Simulation summary

CaZrV2O8 (No. 119)
functional: SevenNet-l3i5 (machine-learned potential)
arithmetic mean of the Voigt and Reuss shear moduli: 46.43 GPa
Young's modulus E in the Hill approximation: 124.4 GPa
elastic constant C11: 223.3 GPa
elastic constant C12: 55.14 GPa
elastic constant C13: 83.70 GPa
elastic constant C33: 292.4 GPa

AuAg3(001) surface (No. 63), d_slab = 9.4 Å
functional: BLYP
remark: doubtful: the k-mesh, or the interpolation on it, may be too coarse
work function: 4.11 eV

MnFeGe(010) surface (No. 59), d_slab = 9.4 Å
functional: r²SCAN
net magnetic moment μ: 2.05 μB per atom

Ca3InO (No. 221), calcium-site sodium, x_Na = 8.33%
functional: r²SCAN
average DOS within approximately ±0.4 eV of the Fermi level: 0.467 states/eV per atom